Cd solute in cubic Mo$_{3}$Al (#223) (chemical potentials bounded by the elemental phases or spontaneous vacancy formation, competing compounds not considered) was studied in DFT-r2SCAN (remark: this method missed its lab check; this route is in doubt), where its equilibrium activation energy of diffusion by Mo vacancies, from its most stable site (Mo-rich) equals 7.08 eV and its equilibrium activation energy of diffusion by Mo vacancies, from its most stable site (Al-rich) equals 5.44 eV. K solute in hexagonal MoC (#187) (chemical potentials bounded by the elemental phases or spontaneous vacancy formation, competing compounds not considered) was studied in PBEsol on r²SCAN geometries (remark: the same calculation in r2SCAN missed its lab check; this route is in doubt), where its equilibrium activation energy of diffusion by Mo vacancies, from its most stable site (Mo-rich) equals 7.81 eV and its equilibrium activation energy of diffusion by Mo vacancies, from its most stable site (C-rich) equals 7.36 eV. W solute in hexagonal MoP (#187) (chemical potentials bounded by the elemental phases or spontaneous vacancy formation, competing compounds not considered) was studied in RPBE on r²SCAN geometries (remark: the same calculation in r2SCAN missed its lab check; this route is in doubt), where its equilibrium activation energy of diffusion by Mo vacancies, from its most stable site (Mo-rich) equals 6.17 eV and its equilibrium activation energy of diffusion by Mo vacancies, from its most stable site (P-rich) equals 4.91 eV. Within optB86b-vdW on r²SCAN geometries, Pd solute in cubic Mo$_{3}$Si (#223) (chemical potentials bounded by the elemental phases or spontaneous vacancy formation, competing compounds not considered) (remark: the same calculation in r2SCAN missed its lab check; this route is in doubt) is found to have an equilibrium activation energy of diffusion by Mo vacancies, from its most stable site (Mo-rich) of 5.22 eV and an equilibrium activation energy of diffusion by Mo vacancies, from its most stable site (Si-rich) of 3.55 eV.